{"formula": "cubic BAs", "sg": "F-43m", "case": "As on B's site, charge 0, atom: As with 4 As at 2.40 to 2.43 Å, part of the defect", "xc": "r²SCAN ΔSCF", "remark": "such values missed their lab check", "As 3d core-level shift relative to the perfect crystal [eV]": -0.30, "As 3d initial-state CLS vs. defect-free bulk [eV]": 0.17, "final-state relaxation contribution to the As 3d BE shift from the perfect-lattice value [eV]": -0.47}
{"formula": "adsorbed NO on the (321) surface of molybdenum", "case": "surface cell area 1.11 nm²", "xc": "rev-vdW-DF2", "remark": "the surface itself rearranges", "φ (coverage 11.7 nm⁻²) [eV]": 6.28, "Δq_Bader per adsorbate (mean, negative for electron gain) at 11.7 nm⁻² [e]": -1.12}
{"formula": "zinc-blende GaAs", "sg": "F-43m, no. 216", "case": "Se_As, dopant-favourable growth limit, (Δμ_Se, Δμ_As) = (-1.38, -0.9) eV with respect to the elements", "xc": "r²SCAN with HSE06 band edges + a hydrogenic model with r²SCAN's band mass", "remark": "not checked against measurements", "defect formation energy ΔH_D,q (q = 0, E_F = E_V) [eV]": 1.05}
{"formula": "amorphous InGaZnO_x (In/Ga/Zn molar ratio 3/1/2)", "case": "O atom (bonded to 1 In, 1 Ga and 1 Zn; 3.19 Å from the defect) at an O vacancy (charge 0; the missing O was bonded to 3 In; nearest metals In at 1.3 Å, In at 1.9 Å, In at 2.6 Å, In at 3.6 Å and Zn at 3.8 Å)", "xc": "LAK on r²SCAN geometries", "remark": "such values missed their lab check; a learned potential made the glass", "electric quadrupole coupling constant C_Q of the O-17 nucleus [MHz]": 3.69}